DFT results

crystal	case	method	remark	lg(r_net / s⁻¹) per site, competing pathways excluded, T = 150 °C	lg(r_net / s⁻¹) per site, competing pathways excluded, T = 250 °C	lg(r_net / s⁻¹) per site, competing pathways excluded, T = 350 °C	lg(r_net / s⁻¹) per site, competing pathways excluded, T = 450 °C
methylated a-SiO2 (SiOCH model) with 2.8 Si-CH3 and 1.4 OH per nm²	reaction C3H9Si* + H2 → C3H10Si + H* at a full inhibitor layer of hexamethyldisilazane (bound by SiMe3(NHSiMe3) + H* → SiC3H9* + SiC3H11N; 0.7 per nm²), 1.45 nm² periodic slab, gas held at 10 Pa	transition-state theory on rev-vdW-DF2//r²SCAN+rVV10	r2SCAN+rVV10 missed its lab check on layers' densities and losses; one patch of a glass that a learned potential made; the slab may have a lower form	-27.5	-21.8	-17.8	-15.0